With MACE-MPA-0 (machine-learned potential), we obtain for Co1 Fe3 Mn2 [No. 123] a formation enthalpy of 0.05 eV/atom.
Calculations on C1 N3 V4 [No. 25] with mBEEF yield a formation enthalpy of -0.96 eV/atom.